Crystal	Symmetry	System	Method	Mean electron mass [electron masses]
MgAg2F12	P-4m2	-	LDA	0.77
AlGa3TeSeS2	P1	P1 ordering, 50% unlike pairs	r²SCAN+D3(BJ)	0.39
C6H22Br4N2Sn	P-1	P = 3 GPa	rVV10	1.07
Ga7AlN8	Cm	at 8 GPa	PBEsol	0.21
Cd3Zn3S2Se4	Cm	-	PBEsol	0.09
RbMg4As3	P4/mmm	-	LMBJ	0.44
SrTaNO2	Pmc2_1	-1% strain applied along the [010] axis	WC	0.60
Pb2SeTe	P3m1	-	PBEsol	0.42